Task: estimate the r²SCAN result for TaV14W (Cmmm, no. 65).
Answer: V/N 14 Å³/atom

Task: estimate the r²SCAN result for CeNiGa6 (P4/mmm, no. 123).
Answer: V/N 18 Å³/atom

Q: What does r²SCAN+U give for Rb2KPuCl6 (P21/c, no. 14)?
A: The V/N is 34 Å³/atom.

Q: What does r²SCAN give for La4PtAu3 (Pmm2, no. 25)?
A: The V/N is 27 Å³/atom.

Task: estimate the r²SCAN result for Y4C2TeSe (P-6m2, no. 187).
Answer: V/N 21 Å³/atom

Q: What does r²SCAN+rVV10 give for Rb5GdO4 (Pmmn)?
A: The V/N is 25 Å³/atom.

Q: What does r²SCAN give for Mg4IrPdGe2 (P-6m2)?
A: The V/N is 17 Å³/atom.

Q: What does r²SCAN give for Ba2CoPdN (P4/mmm)?
A: The V/N is 23 Å³/atom.

Q: What does r²SCAN+rVV10 give for BaGa2Te4 (I422, no. 97)?
A: The V/N is 35 Å³/atom.

Q: What does r²SCAN give for SrCaHf2O6 (Pmc21, no. 26)?
A: The V/N is 13 Å³/atom.

Q: What does r²SCAN give for Zr2Pd2In (P42/mnm)?
A: The V/N is 19 Å³/atom.

Q: What does r²SCAN give for LaRuZnGa2 (P4/mmm, no. 123)?
A: The V/N is 21 Å³/atom.

Task: estimate the r²SCAN result for Sr3Pd2Al3 (Pnma).
Answer: V/N 26 Å³/atom

Q: What does r²SCAN give for PdBe12 (I4/mmm, no. 139)?
A: The V/N is 8 Å³/atom.

Task: estimate the r²SCAN result for Ba3Rh2In4 (C2/m, no. 12).
Answer: V/N 30 Å³/atom

Task: estimate the r²SCAN result for MgAu8 (I4/mmm).
Answer: V/N 17 Å³/atom